Compound; Symmetry; Method; Remark; Enthalpy of formation [eV/atom]; observed
Mo3VSi4; No. 47; PET-OMat-S (machine-learned potential); -; -0.11; -
AuAg; No. 59; DFT (PBEsol); -; -0.04; Ag0.5Au0.5 (alloy, Fm-3m): formation enthalpy = -0.95 kcal/mol (solid solution)
Ta2RhRu; P4/mmm; HSE06 hybrid DFT; -; -0.50; -
Sb4SSe3Te2; R3m; MACE-MPA-0+D3(BJ) (machine-learned potential); -; -0.25; -
Cd3Hg2SeTe4; No. 119; r2SCAN meta-GGA; -; -0.42; -
LaAg4In; No. 65; r2SCAN meta-GGA; -; -0.27; -
Ta2PdRh3Al2; No. 107; DFT (PBEsol); -; -0.77; -
ilmenite-type MgMnO3; -; HSE06 hybrid DFT; not the ground state; -2.17; -
K3LuBr6; R3; DFT-LDA; doubtful: it includes the strain energy of another functional's geometry; -2.03; -
TaTiMo3; I4mm; optB88-vdW; doubtful: it includes the strain energy of another functional's geometry; -0.16; -
Zr2CO; No. 51; HSE06 hybrid DFT; doubtful: it includes the strain energy of another functional's geometry; -1.80; -
In5GaN2Bi4; No. 5; DFT (PBEsol); -; 0.14; -
Ca2CdIn; No. 123; DFT-LDA; doubtful: it includes the strain energy of another functional's geometry; -0.46; -
In2ICl; No. 12; MACE-MPA-0 (machine-learned potential); doubtful: it relaxed to a cell whose proportions differ from the given one's by over 8%; -0.67; -
HfTaAl; Ima2; r2SCAN meta-GGA; -; -0.26; -
In4PAs3; No. 12; DFT (PBEsol); -; -0.05; -
Rh3Ga; Pm-3m; DFT (PBEsol); -; -0.26; -
RbSeO4; No. 2; PBEsol+D3; doubtful: it includes the strain energy of another functional's geometry; -1.05; -
LuNbO4; P2/c; r2SCAN+D3(BJ); -; -3.45; -
HgBr3; No. 5; GAM; -; -0.43; -
double perovskite Ba2ScTaO6; Fm-3m; DFT (PBEsol); -; -3.30; -
Sn2Sb2Se5; No. 8; DFT (PBEsol); -; -0.31; Sn2Sb2Se5 (phase not stated): formation enthalpy = -338.6 kJ/mol (298 K, EMF)
CsIBr6; No. 166; DFT-LDA; -; -0.85; -
CsLiAg2Br4; No. 23; PET-OMAD-S (machine-learned potential); -; -1.07; -
scandium orthoaluminate (ScAlO3); No. 155; optB88-vdW; doubtful: it includes the strain energy of another functional's geometry; -3.56; -
Mg3Cd2HgSe6; No. 156; r2SCAN+SOC; -; -1.03; -
Ta2Ru3Al; No. 123; DFT (PBEsol); -; -0.52; -
Be4IrAl; No. 216; MS-B86bl; -; -0.60; -
TiIn3; I4/mmm; revTPSS; -; -0.13; -
SrPd2P4; No. 139; WC; -; -0.67; -
NaBaScWO6; No. 216; BLYP; doubtful: it includes the strain energy of another functional's geometry; -2.80; -
BaPt3Si2; P6/mmm; PET-OMat-S (machine-learned potential); -; -0.77; -